## Sc2BiSe in P63/mmc
r2SCAN results
ΔE vs. competing phases: 28 meV/atom
density of states at the Fermi level: 0.64 per eV per atom

## ZrHf$_{3}$N$_{4}$ in P6$_{3}$/mmc, hexagonal
r2SCAN results
remark: with spin-orbit coupling
ΔE vs. competing phases: 31 meV/atom

## Ag2ZnSnTeS3 in Cm
HSE06 results
remark: with spin-orbit coupling
ΔE vs. competing phases: 51 meV/atom

## Pd$_{2}$Te in Pnma, orthorhombic
r2SCAN results
remark: with spin-orbit coupling
ΔE vs. competing phases: 33 meV/atom